Computed values

DFT (r2SCAN) run on La3Ag2In4 (space group C2/m, monoclinic) finished: formation energy from the elements = -0.6 eV atom⁻¹
r2SCAN+rVV10 run on Y7Te2 (space group Pnma, orthorhombic) finished: formation energy from the elements = -0.7 eV atom⁻¹